r²SCAN+rVV10 gives Rb₂Pt (#225) a net magnetic moment μ of 0.00 μ_B/atom.
PBE gives La₂CrO₆ (#225) a density of 6.39 g/cc, an energy relative to competing phases of 329 meV per atom and a cohesive energy E_c of 5.99 eV per atom.
HSE06 gives BiNbO4 (Cmc21) a calculated E_gap of 3.55 eV. Measurements on BiNbO4 (phase not stated) find a band gap of 3.5 eV.
r2SCAN gives Np₂Pt₃Si₄ (#38) a net magnetic moment μ of 0.00 μ_B/atom.